First-principles data

1. amorphous SiO2 with 4.1×10¹⁴ OH/cm², tricarbonyl(1,3-cyclohexadiene)ruthenium adsorbed on a full inhibitor layer of (dimethylamino)trimethylsilane (bound by SiMe3(NMe2) + H* → SiC3H9* + C2H7N; 2.8 per nm²), 1.45 nm² cell: ωB97M-V//r2SCAN+rVV10 (remark: not checked against measurements; one patch of a glass that a learned potential made; the slab has a lower form) molecular adsorption energy (negative if bound) -0.64 eV